First-principles data

Within r2SCAN+rVV10, PdCu4Sb [F-43m] (at 8 GPa) is found to have a calculated band gap of 0.00 eV. Ag2RbFrSe2 [C2/m, monoclinic] was studied in DFT (r2SCAN), where its calculated band gap equals 0.52 eV. Within hybrid DFT (HSE06), YNiSiN [P4/nmm] is found to have a calculated band gap of 0.00 eV. Within DFT (PBEsol), InPt2F8 [C2/m, monoclinic] ((010) in-plane biaxial strain of +3%) is found to have a calculated band gap of 0.00 eV. Al3Mo2 [Fdd2, orthorhombic] was studied in MS2, where its calculated band gap equals 0.00 eV. Measurements on unstrained Li2O (Fm-3m) find a band gap of 8.0 eV (single crystal). anticotunnite lithium oxide (+1% axial strain in the [010] direction) was studied in hybrid DFT (HSE06), where its calculated band gap equals 7.41 eV. As measured, unstrained ZnO (zinc blende, F-43m) has a band gap of 3.27 eV. ZnO [F-43m] (+1.12% shear strain between [001] and [110]) was studied in PBEsol+D3(BJ), where its calculated band gap equals 0.60 eV. Cu2B2STe2Se [C2] was studied in r2SCAN+D3(BJ), where its calculated band gap equals 1.14 eV.